Calculated properties

| crystal | symmetry | theory | remark | ω_max(Γ) [cm^-1] |
|---|---|---|---|---|
| Ni2PtGe4 | R-3m | r2SCAN | without LO-TO splitting | 260 |
| Mo3CrZrTa | R3m | HSE06 | without LO-TO splitting | 357 |